First-principles data

| compound | symmetry | case | theory | remark | energy of formation [eV per atom] | measured |
|---|---|---|---|---|---|---|
| monoclinic ordered Rb1.5Cs0.5AgBi | Pm | - | optB88-vdW | - | -0.44 | - |
| monoclinic Ge6Se5Te | C2/m | - | LDA | doubtful: it includes the strain energy of another functional's geometry | -0.22 | - |
| MgZn2Te3 | Cc | - | PBEsol | - | -0.53 | - |
| NiSeO4 | Cmcm | - | r²SCAN | not the ground state | -0.88 | - |
| NaLaIn2Cl6 | R3 | - | AM05 | - | -1.66 | - |
| tetragonal CdPd5Sb | P4/mmm | - | BEEF-vdW | - | -0.37 | - |
| Zn8Pb | I4/mmm | - | SevenNet-l3i5 (machine-learned potential) | - | 0.10 | - |
| monoclinic ordered InSn0.5Ge0.5Se2 | P2/m | - | PET-OMat-S (machine-learned potential) | - | -0.37 | - |
| Ba4C2N4Br2ICl | P1 | - | PBEsol | - | -1.53 | - |
| Ag2Sb2MnSe6 | C2 | C2 order with 44% unlike pairs | vdW-DF2 | doubtful: it includes the strain energy of another functional's geometry | -0.14 | - |
| trigonal GaAuSTe | P3m1 | - | rev-vdW-DF2 | - | -0.09 | - |
| rhombohedral BiBaO3 | - | - | LAK | doubtful: it includes the strain energy of another functional's geometry | -2.02 | - |
| rhombohedral Al6N5P | R3 | - | rSCAN | doubtful: it includes the strain energy of another functional's geometry | -1.31 | - |
| tetragonal TaYGe | I4/mmm | - | r²SCAN | - | -0.66 | - |
| Co3CuInSn | P3m1 | - | SevenNet-l3i5 (machine-learned potential) | - | 0.10 | - |
| monoclinic Na2Te5 | C2/m | - | PET-MAD-S 1.6 (machine-learned potential) | - | -0.49 | - |
| RbKZrCl6 | I-4 | - | HSE06 | - | -2.12 | - |
| Hg3MgS4 | Amm2 | - | r²SCAN | - | -0.55 | - |
| tetragonal Al6AuAgTi8 | I4/mmm | - | PBEsol | - | -0.38 | - |
| rhombohedral Ge5Te6 | R-3m | - | rSCAN | doubtful: it includes the strain energy of another functional's geometry | -0.01 | - |
| monoclinic Hf2La2O7 | C2/m | - | PBEsol | - | -3.53 | - |
| orthorhombic GaAlYN3 | Imm2 | - | WC | doubtful: it includes the strain energy of another functional's geometry | -1.16 | - |
| orthorhombic ordered In0.4Al0.6As0.8Sb0.2 | Imm2 | - | MS2 | doubtful: it includes the strain energy of another functional's geometry | -0.37 | - |
| trigonal Al3NAs2 | P-3m1 | - | OFR2 | - | -0.23 | - |
| hexagonal BS | P63mc | - | r²SCAN | doubtful: it includes the strain energy of another functional's geometry | 0.47 | - |
| tetragonal ordered LiBr0.5I0.5 | P4/mmm | - | PET-OMat-S (machine-learned potential) | - | -1.45 | - |
| HfCSi2O8 | P3 | - | rSCAN | doubtful: it includes the strain energy of another functional's geometry | -2.54 | - |
| Bi4SSe3Te2 | R3m | - | rev-vdW-DF2 | - | -0.33 | - |
| orthorhombic In2STe2 | Imm2 | - | PET-OMAD-S (machine-learned potential) | - | -0.34 | - |
| tetragonal WO2 | I41/amd | - | HSE06 | doubtful: it includes the strain energy of another functional's geometry | -1.66 | WO2 (P21/c): formation enthalpy = -134 kcal/mol |
| tetragonal ordered InP0.2As0.8 | I4/mmm | - | r2SCAN-L | - | -0.11 | - |
| tetragonal LuTlRb2Cl6 | P4/mmm | - | rev-vdW-DF2 | - | -1.94 | - |